Computed values

crystal  space group  case  theory  remark  result
Pb3Hg3S2Se4  P4mm  -  WC  doubtful  N(E) within ~0.4 eV of EF 0.176 states/eV per atom
C14 ScFe₂  P6₃/mmc  (0001) biaxial strain, ε = -1%  DFT (LDA)  -  N(E) within ~0.4 eV of EF 1.153 states/eV per atom; electron spin polarization in an energy window around EF -4.81 %; largest atomic spin magnetic moment 1.176 μ_B
MoSn₃S₈  R3̄m  -  PW91  -  N(E) within ~0.4 eV of EF 0.478 states/eV per atom
LiCuZr₄Sb₆  I4̄2m  -  DFT (r2SCAN)  -  N(E) within ~0.4 eV of EF 0.492 states/eV per atom
ZrTi₃Ge₄Si₄  C2  -1% strain applied along the [001] axis  DFT-PBE  -  N(E) within ~0.4 eV of EF 0.363 states/eV per atom; total energy per atom referenced to zero strain 1.337 meV atom⁻¹; uniaxial tensile stress (negative in compression) -2.925 GPa
LuCo4P2  P42/mnm  -  SCAN  -  N(E) within ~0.4 eV of EF 0.891 states/eV per atom
Si₃C₂Ge  P3m1  -  DFT (LDA)  -  N(E) within ~0.4 eV of EF 0.209 states/eV per atom
NbTiSi₄  C2/m  (001) biaxial strain, ε = +0.75%  DFT-PBEsol  -  N(E) within ~0.4 eV of EF 0.406 states/eV per atom; total energy per atom referenced to zero strain 1.426 meV atom⁻¹; mean in-plane normal stress in the tension-positive convention 1.806 GPa
MoWN₂  P6̄m2  ordered P6̄m2 structure with 6% unlike-atom pairs  DFT-PBE  -  N(E) within ~0.4 eV of EF 0.460 states/eV per atom; relative energy taking the P6̄m2 atomic ordering with 12% unlike-species pairs as zero 2.337 meV atom⁻¹
Hf₂WMo₃N₆  P3m1  (0001) biaxial strain, ε = -1.5%  SCAN  -  N(E) within ~0.4 eV of EF 0.327 states/eV per atom
HfZr₅C₃N₃  Cm  -  WC  -  N(E) within ~0.4 eV of EF 0.239 states/eV per atom
Sn₇Si₅  P3m1  +1.2% strain applied along the [112̄0] axis  DFT-PBEsol  doubtful: the k-mesh, or the interpolation on it, may be too coarse  N(E) within ~0.4 eV of EF 0.199 states/eV per atom
Ag3CdNiSe4  P-43m  no spin  DFT-PBEsol  -  N(E) within ~0.4 eV of EF 0.768 states/eV per atom
Fe₄AsPCl₂  P4mm  FM spin arrangement  PBE+D3(BJ)  -  N(E) within ~0.4 eV of EF 0.614 states/eV per atom; electron spin polarization in an energy window around EF -5.90 %; largest atomic spin magnetic moment 2.299 μ_B
Nb₃ReS₄Se₄  P3m1  (0001) biaxial strain, ε = +1%  GFN1-xTB (tight binding)  doubtful: it relaxed to a cell whose proportions differ from the given one's by over 8%  N(E) within ~0.4 eV of EF 0.923 states/eV per atom; total energy per atom referenced to zero strain 1.353 meV atom⁻¹; mean in-plane normal stress in the tension-positive convention 1.044 GPa
NbV3O8  Cm  -  DFT-PBEsol  -  N(E) within ~0.4 eV of EF 0.425 states/eV per atom; electron spin polarization in an energy window around EF 86.33 %
Ag₅Pb₂O₆  P3̄1m  (112̄0) biaxial strain, ε = -0.5%  DFT-PBE  -  N(E) within ~0.4 eV of EF 0.115 states/eV per atom; total energy per atom referenced to zero strain 0.369 meV atom⁻¹; mean in-plane normal stress in the tension-positive convention -0.641 GPa
TaNb2W3C5  Cm  -2% biaxial strain in the (010) plane  DFT-PBE  -  N(E) within ~0.4 eV of EF 0.386 states/eV per atom
NbW₃S₂Se₆  Cm  (001) biaxial strain, ε = +0.8%  GFN1-xTB (tight binding)  doubtful: the average over energy may be far from the value at the Fermi level itself, and can even change the other way  N(E) within ~0.4 eV of EF 0.313 states/eV per atom
Ba₃Mg₂Hf₃Sb₁₀  Amm2  -  DFT-PBE  -  N(E) within ~0.4 eV of EF 0.553 states/eV per atom
ZrTiCu₂  P4mm  -  DFT (LDA)  -  N(E) within ~0.4 eV of EF 1.218 states/eV per atom; largest atomic spin magnetic moment 0.000 μ_B; electron spin polarization in an energy window around EF -0.48 %
ReWMo₂S₈  P6̄m2  -  DFT (r2SCAN)  -  N(E) within ~0.4 eV of EF 0.238 states/eV per atom
Li2Pd3TeO8  R-3m  -  r²SCAN+rVV10  -  N(E) within ~0.4 eV of EF 0.403 states/eV per atom
NbW₃S₈  P6̄m2  (0001) biaxial strain, ε = -2.4%  revPBE  doubtful: the average over energy may be far from the value at the Fermi level itself, and can even change the other way  N(E) within ~0.4 eV of EF 0.189 states/eV per atom
Co10Pd5Ni  Pm  -  RPBE  -  N(E) within ~0.4 eV of EF 0.949 states/eV per atom; electron spin polarization in an energy window around EF -69.05 %; largest atomic spin magnetic moment 1.845 μ_B
In6P2As3Sb  P3m1  -  rev-vdW-DF2  -  N(E) within ~0.4 eV of EF 0.460 states/eV per atom
Ta₂NbV₃N₆  P6̄  (0001) biaxial strain, ε = +2%  DFT-PBEsol  doubtful: the average over energy may be far from the value at the Fermi level itself, and can even change the other way  N(E) within ~0.4 eV of EF 0.239 states/eV per atom
NbSiC₂  P6₃mc  -  SCAN  -  N(E) within ~0.4 eV of EF 0.370 states/eV per atom
Ti3AlC2  P63/mmc  +1.5% biaxial strain in the (0001) plane  DFT-PBEsol  -  N(E) within ~0.4 eV of EF 0.324 states/eV per atom; total energy per atom referenced to zero strain 6.974 meV atom⁻¹; mean in-plane normal stress in the tension-positive convention 5.906 GPa
MoZrCrN₃  P3m1  lattice parameters set to HfZrCrN₃ values  DFT-PBE  -  N(E) within ~0.4 eV of EF 0.477 states/eV per atom; largest atomic spin magnetic moment 2.225 μ_B
VS₂ (vanadium(IV) sulfide)  Pa3̄  -  DFT-PBE  doubtful  N(E) within ~0.4 eV of EF 0.923 states/eV per atom; electron spin polarization in an energy window around EF 52.62 %
B2 NiMn  Pm-3m  -  RPBE  -  N(E) within ~0.4 eV of EF 0.771 states/eV per atom; largest atomic spin magnetic moment 3.531 μ_B